Simulation summary

| Formula | Space group | System | Functional | on-site IFC of Se (softest axis) [eV/Å²] | on-site force constant of Se along the intermediate principal axis [eV/Å²] | on-site force constant of Se along the stiffest direction [eV/Å²] |
|---|---|---|---|---|---|---|
| α-Al2O3 | R-3c | Se on O's site, charge +4, Se relaxed off the site, like an interstitial beside a vacancy | r²SCAN | 9.6 | 30.8 | 35.3 |